First-principles data

Formula & Symmetry & System & Method & Remark & Change in relaxed ideal work of fracture per B atom (energy at the new surface minus that in the bulk, negative if embrittling) [eV] & Relative shift of the relaxed separation work from the pure-crystal value [%] \\
\hline
copper & Fm$\bar{3}$m & (111) cleavage through a layer of interstitial B, B coverage 4.52 atoms nm⁻² or 1 per 4 primitive 1×1 cells, no net cell charge, cleavage through a 2.06 Å interlayer gap & RPBE on rescaled r²SCAN geometries & not checked against measurements; a lower form of the guests in the crystal wasn't tried & -0.20 & -6.1 \\